CdLu3N (space group Pm-3m) by PBEsol -> Poisson's ratio (Hill average) 0.206, longitudinal speed of sound in a polycrystal 4.228 km/s, transverse speed of sound in a polycrystal 2.571 km/s, elastic Debye temperature 312.3 K